Relaxed structures from a DFT study of Si on C's site at the C core of the basal 30° Shockley partial in SiC (P63mc)

They can include metastable forms and reference structures, such as a clean host or a free molecule. Learned potentials proposed many of the starting structures, and made any amorphous part.

The defect in the dipole's cell (C447Si449, charge -2), relaxed in r2SCAN:
896
Lattice="19.1785 -20.1684 -0.681 18.2296 20.1684 0.7312 0 0 12.3107" pbc="T T T"
C 10.248 -0.506 0.025
Si 20.823 -2.199 0.134
C 15.416 -0.331 0.091
Si 11.889 0.279 0.105
C 17.264 -17.956 0.191
Si 20.824 -17.33 0.195
C 20.9 -5.353 0.243
Si 19.109 -4.73 0.229
C 19.058 -2.835 0.159
C 24.434 -2.8 0.186
Si 15.5 -2.221 0.194
Si 26.21 -2.137 0.198
C 15.551 -15.435 0.289
C 20.883 -15.438 0.252
Si 19.11 -14.811 0.264
C 19.143 -12.912 0.3
C 24.502 -12.92 0.321
Si 15.589 -12.293 0.332
Si 20.926 -12.289 0.3
C 15.595 -10.407 0.329
C 20.933 -10.395 0.307
Si 17.372 -9.775 0.306
Si 22.714 -9.76 0.327
C 17.365 -7.881 0.285
C 22.707 -7.858 0.319
Si 15.586 -7.266 0.299
Si 20.92 -7.244 0.285
C 15.568 -5.38 0.271
Si 13.787 -4.763 0.311
Si 24.475 -4.695 0.279
C 13.751 -2.869 0.276
C 13.809 -12.907 0.371
C 10.258 -10.397 0.429
C 26.288 -10.397 0.386
Si 12.039 -9.782 0.378
C 12.034 -7.9 0.357
Si 10.251 -7.297 0.421
Si 26.285 -7.209 0.392
C 10.247 -5.429 0.43
C 26.282 -5.297 0.359
Si 10.255 -2.333 0.384
Si 28.07 -9.765 0.452
C 28.066 -7.853 0.476
Si 8.478 -4.79 0.497
Si 29.895 -4.697 0.542
C 8.486 -2.908 0.54
C 31.672 -5.35 0.595
C 29.938 -2.802 0.602
Si 4.99 -2.216 0.65
C 3.214 -2.846 0.663
Si 31.752 -2.189 0.688
Si 8.642 0.257 0.654
C 5.043 -0.324 0.76
C 31.876 -0.298 0.836
Si 3.302 0.32 0.78
Si 35.414 0.325 0.836
Si 30.142 0.347 0.91
C 3.413 2.208 0.873
Si 7.033 2.796 0.936
C 8.832 2.127 0.991
C 30.2 2.242 1.026
Si 33.736 2.845 0.962
C 7.084 4.694 0.998
Si 5.295 5.342 0.967
Si 7.111 7.865 1.047
Si 28.481 2.97 1.143
Si 10.694 5.301 1.124
Si 32.019 5.369 1.073
C 10.692 7.217 1.128
C 28.489 4.825 1.165
Si 26.712 5.416 1.243
C 26.709 7.294 1.235
Si 12.473 7.858 1.208
Si 28.491 7.898 1.176
C 12.465 9.758 1.215
Si 24.926 10.394 1.23
C 24.926 12.274 1.225
Si 12.472 12.926 1.246
C 24.998 2.252 1.316
Si 12.523 2.792 1.345
C 12.499 4.69 1.256
C 23.183 4.752 1.322
Si 16.08 5.351 1.325
Si 21.406 5.372 1.342
C 16.055 7.248 1.283
C 21.385 7.264 1.31
Si 17.83 7.877 1.304
Si 23.155 7.894 1.286
C 17.819 9.766 1.291
C 23.149 9.773 1.266
Si 14.248 10.393 1.26
Si 19.597 10.4 1.292
C 14.252 12.292 1.28
C 19.602 12.292 1.298
Si 17.826 12.917 1.306
Si 23.157 12.908 1.269
C 17.85 14.804 1.337
C 23.171 14.79 1.3
Si 16.078 15.44 1.336
Si 21.406 15.432 1.335
Si 25.077 0.353 1.437
C 14.347 2.191 1.416
C 19.711 2.216 1.426
Si 17.923 2.838 1.424
Si 23.226 2.865 1.371
C 17.869 4.728 1.357
C 16.127 17.333 1.398
Si 17.917 17.967 1.415
C 23.347 -0.297 1.526
Si 19.816 0.321 1.534
C 17.994 19.859 1.493
C 18.072 -0.322 1.575
Si 14.481 0.297 1.607
C 19.923 -17.958 1.719
Si 18.161 -17.327 1.739
C 16.403 -2.85 1.732
C 21.735 -2.823 1.695
Si 18.158 -2.211 1.686
Si 23.505 -2.181 1.69
C 12.714 -0.357 1.713
C 18.213 -15.438 1.797
Si 16.446 -14.809 1.828
Si 21.789 -14.814 1.801
C 21.821 -12.912 1.837
Si 18.255 -12.293 1.843
C 18.262 -10.402 1.844
Si 20.04 -9.769 1.842
C 14.698 -7.887 1.847
C 20.033 -7.871 1.826
Si 18.25 -7.255 1.817
C 18.23 -5.366 1.78
C 23.584 -5.333 1.82
Si 16.447 -4.743 1.792
Si 21.786 -4.718 1.776
C 27.207 -2.721 1.817
Si 12.843 -2.242 1.813
C 16.474 -12.914 1.863
Si 12.928 -12.282 1.919
Si 23.607 -12.293 1.858
C 12.93 -10.403 1.909
C 23.611 -10.393 1.872
Si 14.706 -9.777 1.87
Si 25.394 -9.757 1.916
C 25.388 -7.845 1.92
Si 12.917 -7.275 1.883
Si 23.599 -7.229 1.862
C 12.901 -5.391 1.867
Si 27.192 -4.653 1.904
Si 9.364 -9.783 1.977
C 9.36 -7.908 1.964
Si 7.588 -7.28 2.022
Si 28.965 -7.221 2.032
C 7.595 -5.405 2.046
C 28.975 -5.316 2.05
Si 11.121 -4.775 1.951
C 11.086 -2.863 1.97
Si 5.835 -4.75 2.104
Si 7.655 -2.255 2.122
Si 29.052 -2.157 2.143
Si 32.58 -4.721 2.158
C 5.869 -2.857 2.163
C 32.629 -2.825 2.226
Si 2.341 -2.205 2.214
C 7.789 -0.364 2.223
Si 34.428 -2.198 2.264
C 2.404 -0.313 2.295
Si 0.655 0.324 2.315
Si 6.001 0.295 2.287
Si 27.636 0.55 2.347
C 34.514 -0.306 2.363
Si 32.759 0.332 2.401
C 6.114 2.18 2.444
Si 4.334 2.825 2.429
C 29.272 -0.293 2.455
C 32.841 2.219 2.496
C 4.39 4.719 2.49
Si 9.777 2.732 2.616
Si 31.092 2.86 2.567
C 9.791 4.651 2.628
C 31.124 4.749 2.618
Si 7.998 5.313 2.562
C 8.01 7.227 2.591
C 27.618 2.368 2.706
Si 29.372 5.413 2.697
C 29.379 7.291 2.707
Si 9.793 7.852 2.657
C 9.788 9.759 2.68
Si 11.569 10.396 2.745
Si 25.853 2.917 2.826
C 25.827 4.789 2.8
Si 13.397 5.333 2.796
Si 24.056 5.394 2.846
C 13.378 7.235 2.76
C 18.723 7.256 2.85
C 24.044 7.279 2.823
Si 15.156 7.868 2.81
Si 20.495 7.884 2.846
Si 25.819 7.898 2.78
C 15.145 9.761 2.805
C 20.486 9.77 2.829
C 25.815 9.772 2.76
Si 16.926 10.396 2.827
Si 22.262 10.402 2.809
C 11.569 12.303 2.77
C 16.93 12.291 2.84
C 22.265 12.289 2.81
Si 15.151 12.918 2.828
Si 20.493 12.916 2.838
C 11.609 2.134 2.883
C 22.359 2.23 2.929
Si 15.245 2.826 2.943
C 15.195 4.716 2.864
C 20.53 4.736 2.893
Si 18.749 5.362 2.888
C 15.176 14.807 2.86
C 20.513 14.8 2.868
Si 18.746 15.437 2.886
C 18.789 17.329 2.943
C 26.055 -0.247 2.992
Si 22.453 0.336 3.046
C 17.045 2.207 2.971
Si 20.582 2.848 2.95
C 15.428 -0.336 3.134
C 20.709 -0.312 3.092
Si 17.167 0.311 3.089
C 19.059 -2.836 3.239
Si 20.822 -2.199 3.214
C 17.263 -17.956 3.268
Si 20.827 -17.332 3.27
C 20.885 -15.44 3.329
Si 19.112 -14.812 3.341
C 15.57 -5.381 3.346
C 20.9 -5.354 3.322
Si 19.11 -4.731 3.308
C 13.758 -2.875 3.335
C 24.45 -2.787 3.263
Si 15.505 -2.225 3.259
Si 26.238 -2.117 3.282
Si 11.803 0.252 3.288
C 15.551 -15.435 3.366
C 13.809 -12.907 3.448
C 19.144 -12.913 3.377
C 24.502 -12.921 3.399
Si 15.589 -12.293 3.408
Si 20.927 -12.291 3.377
C 15.595 -10.407 3.403
C 20.933 -10.396 3.384
Si 17.372 -9.775 3.382
Si 22.715 -9.763 3.404
C 12.034 -7.9 3.433
C 17.365 -7.882 3.361
C 22.707 -7.861 3.396
Si 15.586 -7.267 3.376
Si 20.92 -7.245 3.363
C 26.284 -5.298 3.435
Si 13.79 -4.765 3.384
Si 24.481 -4.689 3.356
C 10.258 -10.397 3.507
C 26.288 -10.399 3.464
Si 12.039 -9.782 3.454
Si 28.07 -9.765 3.529
Si 10.252 -7.297 3.487
Si 26.285 -7.209 3.468
C 10.247 -5.429 3.494
C 28.067 -7.853 3.553
Si 8.476 -4.795 3.584
Si 29.893 -4.699 3.625
C 8.475 -2.921 3.646
Si 10.233 -2.323 3.598
C 31.671 -5.35 3.674
C 3.213 -2.845 3.735
C 29.934 -2.803 3.692
Si 4.992 -2.218 3.719
Si 31.747 -2.185 3.773
C 5.065 -0.326 3.797
Si 3.313 0.317 3.835
Si 8.585 0.263 3.849
C 31.856 -0.294 3.933
Si 35.414 0.326 3.913
C 3.419 2.204 3.947
Si 30.102 0.354 4.006
Si 7.028 2.804 4.021
Si 33.736 2.845 4.039
Si 5.296 5.342 4.046
C 8.811 2.14 4.085
C 30.202 2.239 4.11
C 7.081 4.698 4.078
Si 7.112 7.862 4.124
C 10.22 -0.509 4.151
Si 28.475 2.926 4.23
C 28.485 4.801 4.247
Si 10.697 5.299 4.197
Si 32.02 5.369 4.151
C 10.693 7.216 4.204
C 12.506 4.693 4.324
Si 26.714 5.41 4.321
C 26.711 7.29 4.312
Si 12.474 7.858 4.282
Si 28.49 7.899 4.254
C 12.465 9.758 4.292
C 23.149 9.774 4.343
Si 14.249 10.393 4.337
Si 24.926 10.396 4.305
C 24.927 12.278 4.299
Si 12.471 12.925 4.324
Si 23.156 12.908 4.344
C 24.998 2.261 4.39
Si 12.539 2.798 4.412
Si 23.227 2.866 4.446
C 17.869 4.727 4.434
C 23.182 4.753 4.4
Si 16.08 5.351 4.401
Si 21.406 5.372 4.42
C 16.055 7.248 4.36
C 21.385 7.264 4.387
Si 17.83 7.877 4.381
Si 23.155 7.895 4.363
C 17.819 9.766 4.369
Si 19.597 10.4 4.369
C 14.252 12.292 4.357
C 19.601 12.291 4.375
Si 17.826 12.917 4.384
C 17.85 14.804 4.415
C 23.171 14.79 4.373
Si 16.078 15.439 4.414
Si 21.406 15.432 4.41
Si 25.116 0.37 4.498
C 14.364 2.192 4.486
C 19.71 2.216 4.503
Si 17.923 2.837 4.5
C 16.127 17.332 4.475
Si 17.916 17.967 4.492
C 23.366 -0.289 4.588
Si 19.81 0.32 4.612
C 17.991 19.859 4.571
C 12.859 -0.371 4.739
C 18.062 -0.322 4.651
Si 14.55 0.297 4.654
C 19.925 -17.959 4.795
Si 18.162 -17.329 4.815
C 16.398 -2.848 4.809
C 21.739 -2.82 4.771
Si 18.155 -2.211 4.763
Si 23.51 -2.173 4.763
C 18.213 -15.438 4.874
Si 16.446 -14.809 4.906
Si 21.787 -14.812 4.879
C 16.474 -12.914 4.94
C 21.82 -12.911 4.915
Si 18.255 -12.293 4.92
Si 23.607 -12.294 4.936
C 18.261 -10.402 4.921
C 23.611 -10.393 4.95
Si 14.71 -9.783 4.947
Si 20.04 -9.769 4.919
C 14.708 -7.898 4.925
C 20.032 -7.871 4.903
Si 18.249 -7.255 4.895
Si 23.599 -7.229 4.937
C 12.931 -5.427 4.942
C 18.229 -5.366 4.858
C 23.585 -5.333 4.894
Si 16.445 -4.742 4.869
Si 21.788 -4.716 4.852
C 27.198 -2.731 4.898
Si 12.882 -2.267 4.878
Si 12.928 -12.281 4.996
C 12.931 -10.402 4.986
Si 25.394 -9.757 4.993
C 9.361 -7.904 5.038
C 25.389 -7.844 4.997
Si 12.932 -7.294 4.96
Si 11.156 -4.847 5.014
Si 27.19 -4.656 4.982
C 11.173 -3.016 5.016
Si 9.365 -9.78 5.053
Si 7.586 -7.283 5.1
Si 28.965 -7.223 5.11
C 7.588 -5.41 5.124
C 28.973 -5.321 5.129
Si 5.826 -4.757 5.182
Si 32.582 -4.722 5.235
C 5.84 -2.871 5.241
Si 7.6 -2.251 5.2
Si 29.023 -2.146 5.222
C 32.634 -2.829 5.302
Si 2.345 -2.206 5.29
Si 34.43 -2.198 5.341
C 7.61 -0.361 5.301
C 2.418 -0.314 5.364
C 34.521 -0.307 5.439
Si 0.66 0.323 5.389
Si 5.919 0.305 5.367
C 29.159 -0.263 5.516
Si 32.771 0.334 5.47
C 6.097 2.189 5.523
Si 4.327 2.834 5.508
C 32.844 2.22 5.573
Si 31.096 2.862 5.642
C 4.386 4.724 5.568
Si 8.002 5.313 5.639
Si 9.8 2.744 5.684
C 9.798 4.658 5.705
C 31.126 4.75 5.694
C 8.011 7.227 5.669
Si 9.794 7.853 5.733
C 27.589 2.371 5.78
Si 29.374 5.415 5.766
C 13.379 7.24 5.835
C 29.38 7.292 5.782
C 9.788 9.76 5.757
C 25.815 9.773 5.836
Si 11.569 10.396 5.822
C 11.569 12.302 5.848
C 10.251 -0.518 5.914
C 11.647 2.161 5.944
Si 25.838 2.927 5.901
C 15.195 4.718 5.942
C 25.821 4.796 5.879
Si 13.399 5.34 5.869
Si 24.052 5.398 5.924
C 18.723 7.256 5.927
C 24.042 7.282 5.9
Si 15.156 7.87 5.887
Si 20.495 7.884 5.924
Si 25.819 7.899 5.856
C 15.145 9.762 5.883
C 20.486 9.77 5.907
Si 16.926 10.396 5.905
Si 22.262 10.401 5.887
C 16.931 12.291 5.918
C 22.266 12.289 5.887
Si 15.152 12.917 5.906
Si 20.494 12.916 5.915
C 15.177 14.807 5.938
C 20.514 14.801 5.945
C 25.948 -0.286 6.047
C 17.046 2.207 6.049
C 22.362 2.23 6.007
Si 15.247 2.828 6.018
Si 20.583 2.847 6.028
C 20.53 4.736 5.97
Si 18.749 5.361 5.966
Si 18.746 15.438 5.963
C 18.79 17.33 6.02
Si 22.463 0.336 6.115
Si 27.59 0.554 6.144
C 15.428 -0.333 6.222
C 20.715 -0.311 6.166
Si 11.883 0.271 6.181
Si 17.167 0.312 6.176
C 17.264 -17.956 6.346
Si 20.824 -17.33 6.348
C 19.059 -2.835 6.315
C 24.434 -2.8 6.342
Si 15.506 -2.223 6.342
Si 20.824 -2.199 6.29
C 15.551 -15.435 6.444
C 20.883 -15.439 6.406
Si 19.11 -14.811 6.418
C 17.366 -7.882 6.44
Si 20.92 -7.244 6.44
C 15.571 -5.381 6.425
C 20.901 -5.353 6.398
Si 19.11 -4.73 6.385
Si 24.475 -4.695 6.434
C 13.759 -2.872 6.423
Si 26.21 -2.137 6.353
C 13.809 -12.907 6.526
C 19.143 -12.912 6.455
C 24.504 -12.922 6.478
Si 15.589 -12.294 6.487
Si 20.926 -12.29 6.454
C 15.595 -10.407 6.483
C 20.933 -10.395 6.461
C 26.288 -10.398 6.541
Si 12.039 -9.783 6.532
Si 17.372 -9.776 6.46
Si 22.714 -9.76 6.481
C 12.035 -7.902 6.511
C 22.707 -7.858 6.473
Si 15.587 -7.267 6.454
Si 26.285 -7.209 6.547
C 26.282 -5.297 6.514
Si 13.791 -4.766 6.462
Si 10.255 -2.331 6.486
C 10.258 -10.398 6.584
Si 28.071 -9.764 6.606
C 28.067 -7.853 6.631
Si 10.251 -7.302 6.568
C 10.247 -5.436 6.567
Si 8.479 -4.793 6.651
Si 29.895 -4.697 6.697
C 8.488 -2.91 6.692
C 31.672 -5.35 6.751
C 3.21 -2.847 6.817
C 29.938 -2.802 6.758
Si 4.985 -2.219 6.801
Si 31.752 -2.189 6.844
Si 8.654 0.249 6.752
C 5.039 -0.327 6.888
Si 3.3 0.319 6.922
C 31.876 -0.298 6.992
Si 35.414 0.325 6.991
C 3.413 2.206 7.024
Si 30.142 0.347 7.066
C 8.848 2.116 7.144
Si 7.041 2.79 7.092
Si 33.736 2.845 7.117
Si 5.299 5.339 7.123
C 30.2 2.242 7.182
C 7.09 4.69 7.154
Si 32.019 5.369 7.229
Si 7.112 7.865 7.201
Si 28.481 2.97 7.299
C 28.489 4.825 7.321
Si 10.698 5.306 7.276
C 10.693 7.221 7.282
Si 28.491 7.897 7.331
C 12.508 4.713 7.398
Si 26.712 5.416 7.398
C 16.054 7.248 7.438
C 26.709 7.293 7.39
Si 12.474 7.858 7.36
Si 23.155 7.894 7.441
C 12.466 9.758 7.37
C 17.819 9.766 7.447
C 23.148 9.773 7.421
Si 14.249 10.393 7.415
Si 19.597 10.4 7.447
Si 24.926 10.393 7.382
C 14.253 12.292 7.435
C 24.925 12.272 7.375
Si 12.472 12.925 7.402
Si 23.156 12.906 7.423
C 24.998 2.252 7.471
Si 12.547 2.827 7.479
Si 23.225 2.865 7.527
C 17.868 4.727 7.512
C 23.182 4.752 7.478
Si 16.079 5.352 7.48
Si 21.406 5.371 7.498
C 21.384 7.263 7.465
Si 17.829 7.877 7.459
C 19.602 12.292 7.453
Si 17.826 12.917 7.462
C 17.85 14.804 7.493
C 23.169 14.788 7.453
Si 16.078 15.439 7.492
Si 21.404 15.43 7.489
Si 25.077 0.353 7.593
C 14.359 2.197 7.562
C 19.71 2.216 7.581
Si 17.923 2.838 7.578
C 16.127 17.333 7.553
Si 17.916 17.967 7.57
C 17.993 19.859 7.648
C 18.067 -0.322 7.729
C 23.346 -0.297 7.683
Si 14.503 0.301 7.723
Si 19.814 0.321 7.69
Si 18.157 -2.211 7.842
Si 23.505 -2.181 7.846
C 12.747 -0.356 7.782
C 19.923 -17.958 7.873
Si 18.161 -17.327 7.893
C 18.23 -5.366 7.936
Si 16.446 -4.742 7.947
Si 21.785 -4.717 7.931
C 16.401 -2.848 7.887
C 21.734 -2.822 7.852
C 18.213 -15.438 7.951
Si 16.446 -14.809 7.983
Si 21.786 -14.812 7.955
C 16.474 -12.914 8.018
C 21.819 -12.91 7.992
Si 18.255 -12.293 7.997
Si 23.605 -12.289 8.012
C 18.262 -10.402 7.999
C 23.61 -10.39 8.026
Si 14.707 -9.78 8.025
Si 20.04 -9.768 7.997
C 14.701 -7.89 8.002
C 20.033 -7.871 7.981
Si 12.921 -7.283 8.037
Si 18.25 -7.255 7.972
Si 23.598 -7.229 8.017
C 12.91 -5.403 8.018
C 23.584 -5.333 7.975
C 27.207 -2.721 7.972
Si 12.847 -2.246 7.95
Si 12.928 -12.282 8.074
C 12.93 -10.403 8.064
Si 9.365 -9.783 8.132
Si 25.393 -9.756 8.07
C 9.361 -7.908 8.116
C 25.388 -7.844 8.075
Si 11.132 -4.804 8.076
Si 27.192 -4.653 8.059
C 11.105 -2.905 8.058
Si 7.586 -7.288 8.173
Si 28.965 -7.221 8.188
C 7.59 -5.418 8.192
C 28.975 -5.317 8.205
Si 5.832 -4.754 8.257
Si 32.58 -4.721 8.314
C 5.862 -2.861 8.314
Si 7.647 -2.261 8.271
Si 29.052 -2.157 8.299
C 7.741 -0.365 8.317
C 32.629 -2.825 8.381
Si 2.341 -2.205 8.369
Si 34.428 -2.198 8.42
C 2.408 -0.314 8.445
Si 5.969 0.297 8.411
C 34.515 -0.306 8.519
Si 0.657 0.324 8.468
Si 27.636 0.55 8.503
C 29.272 -0.293 8.61
Si 32.759 0.332 8.557
C 6.106 2.187 8.594
Si 4.328 2.83 8.581
C 4.386 4.723 8.645
C 32.841 2.219 8.652
Si 31.092 2.86 8.723
Si 7.997 5.321 8.718
C 8.009 7.233 8.745
Si 9.784 2.744 8.766
C 9.793 4.662 8.781
C 31.124 4.749 8.773
Si 9.793 7.855 8.811
C 9.788 9.761 8.835
C 27.618 2.368 8.862
Si 29.372 5.413 8.853
C 13.378 7.239 8.916
C 29.379 7.291 8.863
Si 25.819 7.898 8.935
C 25.815 9.772 8.915
Si 11.57 10.396 8.9
C 11.569 12.303 8.926
C 11.66 2.216 9.01
Si 25.853 2.917 8.982
C 15.194 4.717 9.02
C 20.528 4.736 9.048
C 25.826 4.789 8.955
Si 13.398 5.339 8.952
Si 18.747 5.361 9.044
Si 24.056 5.394 9.001
C 18.722 7.256 9.005
C 24.044 7.279 8.978
Si 15.156 7.87 8.966
Si 20.495 7.884 9.002
C 15.145 9.762 8.961
C 20.486 9.769 8.985
Si 16.926 10.396 8.983
Si 22.262 10.401 8.965
C 16.931 12.292 8.995
C 22.266 12.288 8.965
Si 15.152 12.918 8.984
Si 20.494 12.915 8.993
C 15.176 14.808 9.016
C 20.514 14.8 9.024
Si 18.746 15.437 9.041
C 26.055 -0.247 9.147
C 17.044 2.207 9.126
C 22.358 2.23 9.085
Si 15.246 2.827 9.099
Si 20.58 2.848 9.106
C 18.789 17.329 9.098
C 20.705 -0.311 9.248
Si 17.159 0.311 9.245
Si 22.451 0.336 9.202
C 15.412 -0.332 9.286
Si 11.973 0.368 9.313
C 17.264 -17.956 9.423
Si 20.825 -17.33 9.425
C 19.056 -2.835 9.395
C 24.45 -2.787 9.418
Si 15.497 -2.223 9.413
Si 20.819 -2.199 9.37
Si 26.238 -2.117 9.437
C 15.551 -15.435 9.521
C 20.883 -15.438 9.484
Si 19.11 -14.812 9.496
C 19.143 -12.912 9.532
Si 20.926 -12.289 9.532
C 20.933 -10.395 9.539
Si 17.372 -9.775 9.538
C 17.365 -7.881 9.517
Si 15.586 -7.267 9.532
Si 20.92 -7.244 9.518
C 15.568 -5.38 9.501
C 20.899 -5.353 9.477
Si 13.787 -4.767 9.538
Si 19.108 -4.73 9.464
Si 24.481 -4.689 9.511
C 13.747 -2.872 9.486
C 13.809 -12.907 9.603
C 24.495 -12.908 9.555
Si 15.589 -12.294 9.563
C 15.595 -10.408 9.559
C 26.288 -10.396 9.619
Si 12.039 -9.783 9.609
Si 22.714 -9.761 9.559
C 12.036 -7.902 9.588
C 22.706 -7.859 9.551
Si 10.254 -7.298 9.641
Si 26.285 -7.209 9.624
C 10.25 -5.426 9.645
C 26.284 -5.297 9.59
C 10.257 -10.396 9.663
Si 28.07 -9.764 9.684
C 28.067 -7.852 9.708
Si 8.458 -4.822 9.736
Si 10.245 -2.506 9.682
C 31.671 -5.35 9.829
Si 29.893 -4.699 9.78
C 8.449 -2.962 9.787
C 29.934 -2.803 9.848
C 3.214 -2.845 9.891
Si 4.992 -2.218 9.874
Si 31.747 -2.185 9.929
C 5.064 -0.324 9.948
Si 3.311 0.319 9.988
Si 8.346 0.386 9.959
C 31.857 -0.294 10.088
Si 35.417 0.326 10.069
C 3.416 2.207 10.101
Si 30.102 0.354 10.161
C 8.76 2.226 10.231
Si 33.737 2.845 10.194
Si 6.994 2.853 10.176
C 7.06 4.734 10.232
Si 5.282 5.361 10.2
C 30.202 2.24 10.266
Si 32.02 5.369 10.306
Si 7.109 7.866 10.279
Si 10.248 -0.44 10.404
Si 28.475 2.926 10.386
C 28.485 4.801 10.402
Si 10.696 5.305 10.354
C 10.692 7.22 10.36
Si 12.473 7.858 10.44
Si 28.49 7.9 10.409
C 12.466 9.758 10.448
C 24.998 2.261 10.545
C 12.507 4.707 10.488
Si 26.714 5.411 10.476
C 16.054 7.247 10.517
C 21.385 7.264 10.543
C 26.71 7.291 10.468
Si 17.829 7.877 10.537
Si 23.155 7.894 10.518
C 17.818 9.766 10.524
C 23.149 9.774 10.499
Si 14.249 10.393 10.493
Si 19.597 10.399 10.525
Si 24.926 10.395 10.461
C 14.252 12.292 10.513
C 19.602 12.291 10.531
C 24.927 12.276 10.455
Si 12.471 12.926 10.479
Si 17.826 12.917 10.54
Si 23.157 12.908 10.5
C 23.172 14.789 10.528
C 14.366 2.194 10.646
Si 12.548 2.819 10.575
Si 23.226 2.866 10.602
C 17.866 4.726 10.59
C 23.182 4.753 10.555
Si 16.077 5.35 10.559
Si 21.406 5.372 10.575
C 17.85 14.804 10.571
Si 16.079 15.439 10.57
Si 21.407 15.432 10.566
C 16.128 17.332 10.63
Si 17.917 17.967 10.648
C 23.366 -0.289 10.742
Si 25.115 0.37 10.653
C 19.707 2.216 10.66
Si 17.919 2.836 10.658
C 17.995 19.859 10.727
C 18.051 -0.321 10.81
Si 14.549 0.297 10.828
Si 19.804 0.32 10.769
C 21.738 -2.82 10.926
Si 18.149 -2.21 10.92
Si 23.509 -2.173 10.918
C 12.856 -0.367 10.926
C 19.926 -17.958 10.951
Si 18.162 -17.328 10.971
C 18.213 -15.438 11.03
Si 21.783 -14.808 11.035
C 18.226 -5.365 11.014
C 23.585 -5.333 11.05
Si 16.44 -4.74 11.026
Si 21.787 -4.716 11.008
C 16.389 -2.844 10.965
Si 12.877 -2.269 11.038
Si 16.446 -14.809 11.062
C 16.473 -12.913 11.096
C 21.817 -12.908 11.071
Si 18.254 -12.293 11.075
Si 23.604 -12.288 11.093
C 12.931 -10.402 11.142
C 18.261 -10.401 11.077
C 23.61 -10.389 11.106
Si 14.711 -9.784 11.103
Si 20.04 -9.768 11.075
Si 25.394 -9.756 11.149
C 14.71 -7.9 11.08
C 20.031 -7.871 11.059
Si 12.934 -7.298 11.116
Si 18.248 -7.254 11.051
Si 23.599 -7.229 11.093
C 12.936 -5.433 11.099
Si 27.19 -4.656 11.137
C 27.198 -2.731 11.053
Si 12.928 -12.281 11.152
Si 9.367 -9.778 11.21
C 9.364 -7.899 11.196
C 25.389 -7.843 11.153
Si 11.16 -4.864 11.189
C 11.174 -3.038 11.204
Si 7.586 -7.287 11.259
Si 28.965 -7.223 11.266
C 7.586 -5.419 11.286
C 28.973 -5.32 11.284
Si 5.826 -4.756 11.339
Si 32.582 -4.722 11.39
C 5.843 -2.869 11.397
Si 2.348 -2.205 11.447
Si 7.605 -2.246 11.352
Si 29.023 -2.146 11.378
C 32.634 -2.829 11.457
Si 34.431 -2.198 11.496
C 2.425 -0.312 11.524
C 7.574 -0.349 11.499
Si 0.664 0.323 11.546
Si 5.892 0.313 11.541
C 34.522 -0.307 11.594
Si 32.771 0.334 11.625
C 29.159 -0.263 11.671
C 6.084 2.201 11.679
C 32.845 2.22 11.729
Si 4.318 2.841 11.664
C 4.38 4.731 11.723
Si 9.78 2.756 11.841
Si 31.096 2.862 11.797
C 31.126 4.75 11.85
Si 7.994 5.323 11.794
C 8.009 7.233 11.825
C 27.589 2.371 11.935
C 9.792 4.666 11.861
Si 29.374 5.415 11.921
C 29.38 7.292 11.937
Si 9.793 7.854 11.89
C 9.788 9.761 11.913
C 25.821 4.796 12.034
Si 13.396 5.336 12.036
C 13.377 7.237 11.997
Si 15.155 7.869 12.044
Si 25.82 7.9 12.012
C 15.145 9.761 12.039
C 25.816 9.774 11.993
Si 11.569 10.396 11.978
Si 22.263 10.402 12.043
C 11.569 12.303 12.003
C 22.267 12.29 12.043
C 11.635 2.16 12.098
Si 25.838 2.927 12.056
C 15.192 4.717 12.102
C 20.53 4.736 12.125
Si 18.748 5.361 12.121
Si 24.052 5.398 12.079
C 18.723 7.256 12.083
C 24.043 7.282 12.055
Si 20.495 7.884 12.079
C 20.486 9.77 12.062
Si 16.926 10.396 12.061
C 16.931 12.291 12.073
Si 15.152 12.917 12.061
Si 20.494 12.916 12.071
C 15.177 14.807 12.093
C 20.515 14.801 12.101
Si 18.747 15.438 12.119
C 25.948 -0.286 12.202
C 17.042 2.207 12.209
C 22.362 2.23 12.162
Si 15.242 2.826 12.183
Si 20.582 2.847 12.183
C 18.792 17.331 12.176
C 20.714 -0.311 12.32
Si 17.159 0.312 12.342
Si 22.462 0.336 12.269
Si 27.59 0.554 12.299
